DFT results

compound & system & method & remark & highest filled level relative to the polar Pca21 phase's (aligned at the anions) [eV] & lowest empty level relative to the polar Pca21 phase's (aligned at the anions) [eV] \\
\hline
tetragonal (P42/nmc) phase of Hf$_{0.25}$Zr$_{0.75}$O$_{2}$ doped with Ga on 12.5% of cation sites, with 3.12% of the O sites vacant for charge compensation & stress-free, Zr$_{21}$Hf$_{7}$Ga$_{4}$O$_{62}$ SQS supercell, one configuration & HSE06 on r²SCAN+rVV10 geometries & not checked against measurements; the polar phase is strongly distorted; the tetragonal cell is distorted, and is tetragonal only on average & 0.00 & -0.04 \\